According to DFT-r2SCAN, a Zn atom (bonded to 3 O; to 4 O without the defect; 2.77 Å from the defect) at an O vacancy holding one H (charge +1; as H on metal; the missing O was bonded to 5 Zn; nearest metals Zn at 2.1 Å, Zn at 2.1 Å, Zn at 2.4 Å, Zn at 2.4 Å and Zn at 2.8 Å) in amorphous GaZnO_x (Ga/Zn = 1/5) (remark: not checked against measurements; a learned potential made the glass; without the cell's charged background, about 0.2 eV higher per unit of positive charge; with the core hole its sign may differ) has a Zn 1s binding energy shift in the initial-state approximation, relative to the Zn mean in the pristine film of 0.99 eV and an initial-state Zn 1s core-level binding energy shift relative to the same atom in the defect-free structure of 0.46 eV.
According to DFT-r2SCAN, a Zn atom (bonded to 4 O; 2.36 Å from the defect) at interstitial H (charge -1; as H on metal; nearest metals Zn at 1.6 Å, In at 2.2 Å, Zn at 2.4 Å, Zn at 3.1 Å and In at 3.3 Å) in amorphous In-Zn oxide (In:Zn = 1:2) (remark: not checked against measurements; a learned potential made the glass; usually not the lowest form at this charge; without the cell's charged background, about 0.2 eV higher per unit of positive charge; with the core hole its sign may differ) has a Zn 1s binding energy shift in the initial-state approximation, relative to the Zn mean in the pristine film of -0.28 eV and an initial-state Zn 1s core-level binding energy shift relative to the same atom in the defect-free structure of -0.01 eV.
At the DFT-r2SCAN level, a Zn atom (bonded to 2 O and 1 H; to 4 O without the defect; 1.32 Å from the defect) at an O vacancy holding one H (charge -1; as H on metal; the missing O was bonded to 1 Ga and 3 Zn; nearest metals Zn at 1.3 Å, Ga at 1.7 Å, Zn at 2.0 Å, Zn at 2.1 Å and Zn at 3.2 Å) in amorphous Ga-Zn oxide (Ga:Zn = 1:2) (remark: not checked against measurements; a learned potential made the glass; it may ionize in a larger cell; metals trap two of the electrons, and in HSE06 such forms are almost never as stable as charge +1; without the cell's charged background, about 0.2 eV higher per unit of positive charge; with the core hole its sign may differ) shows a Zn 1s binding energy shift in the initial-state approximation, relative to the Zn mean in the pristine film of 0.59 eV and an initial-state Zn 1s core-level binding energy shift relative to the same atom in the defect-free structure of 0.36 eV.
According to DFT-r2SCAN, a Zn atom (bonded to 4 O; 3.16 Å from the defect) at interstitial H (charge -1; as a hydroxyl; nearest metals Zn at 2.2 Å, Zn at 2.3 Å, Zn at 2.4 Å, Zn at 2.5 Å and Zn at 2.8 Å) in amorphous GaZnO_x (Ga/Zn = 1/1) (remark: not checked against measurements; a learned potential made the glass; metals trap two of the electrons; includes a lasting rearrangement of the glass; without the cell's charged background, about 0.2 eV higher per unit of positive charge; with the core hole its sign may differ) has a Zn 1s binding energy shift in the initial-state approximation, relative to the Zn mean in the pristine film of -0.03 eV and an initial-state Zn 1s core-level binding energy shift relative to the same atom in the defect-free structure of 0.72 eV.
According to DFT-r2SCAN, a Zn atom (bonded to 4 O; 2.48 Å from the defect) at interstitial H (charge -1; as a hydroxyl; nearest metals Zn at 2.3 Å, Zn at 2.3 Å, Zn at 2.5 Å, Zn at 2.6 Å and Zn at 2.8 Å) in amorphous 2:1:3 indium-gallium-zinc oxide (remark: not checked against measurements; a learned potential made the glass; metals trap two of the electrons, and in HSE06 such forms are almost never as stable as charge +1; includes a lasting rearrangement of the glass; without the cell's charged background, about 0.2 eV higher per unit of positive charge; with the core hole its sign may differ) has a Zn 1s binding energy shift in the initial-state approximation, relative to the Zn mean in the pristine film of -0.22 eV and an initial-state Zn 1s core-level binding energy shift relative to the same atom in the defect-free structure of -0.14 eV.
At the DFT-r2SCAN level, a Zn atom (bonded to 4 O; 2.33 Å from the defect) at an O vacancy (charge +2; the missing O was bonded to 4 Zn; nearest metals Zn at 2.2 Å, Zn at 2.2 Å, Zn at 2.3 Å, Zn at 2.6 Å and In at 2.9 Å) in amorphous InZnO_x (In/Zn = 1/5) (remark: not checked against measurements; a learned potential made the glass; without the cell's charged background, about 0.2 eV higher per unit of positive charge; with the core hole its sign may differ) shows a Zn 1s binding energy shift in the initial-state approximation, relative to the Zn mean in the pristine film of -0.09 eV and an initial-state Zn 1s core-level binding energy shift relative to the same atom in the defect-free structure of 0.02 eV.
At the DFT-r2SCAN level, a Zn atom (bonded to 4 O; 2.36 Å from the defect) at an O vacancy with one H 4.4 Å away (charge +1; as H on metal; the missing O was bonded to 2 Ga and 1 Zn; the metals nearest to the vacant site are Ga at 1.8 Å, Ga at 2.0 Å, Zn at 2.7 Å, Zn at 2.9 Å and Zn at 3.2 Å) in a-InGaZnO$_4$ model prepared by cooling at 3 K/ps (remark: not checked against measurements; a learned potential made the glass; without the cell's charged background, about 0.2 eV higher per unit of positive charge; with the core hole its sign may differ) shows a Zn 1s binding energy shift in the initial-state approximation, relative to the Zn mean in the pristine film of 0.04 eV and an initial-state Zn 1s core-level binding energy shift relative to the same atom in the defect-free structure of -0.27 eV.
At the DFT-r2SCAN level, a Zn atom (bonded to 4 O; 3.63 Å from the defect) at interstitial H (charge -1; as H on metal; nearest metals Ga at 1.7 Å, Zn at 1.7 Å, Ga at 2.5 Å, In at 3.5 Å and In at 3.6 Å) in amorphous 2:3:1 indium-gallium-zinc oxide (remark: not checked against measurements; a learned potential made the glass; usually not the lowest form at this charge; includes a lasting rearrangement of the glass; without the cell's charged background, about 0.2 eV higher per unit of positive charge; with the core hole its sign may differ) shows a Zn 1s binding energy shift in the initial-state approximation, relative to the Zn mean in the pristine film of -0.10 eV and an initial-state Zn 1s core-level binding energy shift relative to the same atom in the defect-free structure of 0.07 eV.
At the DFT-r2SCAN level, a Zn atom (bonded to 4 O and 1 H; to 4 O without the defect; 1.79 Å from the defect) at an O vacancy with one H 4.2 Å away (charge -1; as H on metal; the missing O was bonded to 1 In and 3 Zn; the metals nearest to the vacant site are Ga at 1.5 Å, In at 1.8 Å, Zn at 2.5 Å, Zn at 2.6 Å and Zn at 3.3 Å) in amorphous 1:1:4 indium-gallium-zinc oxide (remark: not checked against measurements; a learned potential made the glass; metals trap two of the electrons, and in HSE06 such forms are almost never as stable as charge +1; without the cell's charged background, about 0.2 eV higher per unit of positive charge; with the core hole its sign may differ) shows a Zn 1s binding energy shift in the initial-state approximation, relative to the Zn mean in the pristine film of -0.04 eV and an initial-state Zn 1s core-level binding energy shift relative to the same atom in the defect-free structure of 0.23 eV.
At the DFT-r2SCAN level, a Zn atom (bonded to 4 O; 3.66 Å from the defect) at an O vacancy (charge +2; the missing O was bonded to 1 In and 3 Zn; nearest metals Zn at 2.3 Å, Zn at 2.3 Å, Zn at 2.5 Å, In at 2.5 Å and Zn at 3.1 Å) in amorphous In-Zn oxide (In:Zn = 1:3) (remark: not checked against measurements; a learned potential made the glass; includes a lasting rearrangement of the glass; without the cell's charged background, about 0.2 eV higher per unit of positive charge; with the core hole its sign may differ) shows a Zn 1s binding energy shift in the initial-state approximation, relative to the Zn mean in the pristine film of -0.27 eV and an initial-state Zn 1s core-level binding energy shift relative to the same atom in the defect-free structure of 0.05 eV.
According to DFT-r2SCAN, a Zn atom (bonded to 4 O; 3.20 Å from the defect) at two interstitial H from a split H2 (charge 0; as one H on metal and a hydroxyl; the metals nearest to either H are Zn at 1.7 Å, Zn at 1.8 Å, Ga at 2.3 Å, Zn at 2.5 Å and In at 2.7 Å) in amorphous 1:3:6 indium-gallium-zinc oxide (remark: not checked against measurements; a learned potential made the glass; with the core hole its sign may differ) has a Zn 1s binding energy shift in the initial-state approximation, relative to the Zn mean in the pristine film of -0.29 eV and an initial-state Zn 1s core-level binding energy shift relative to the same atom in the defect-free structure of -0.06 eV.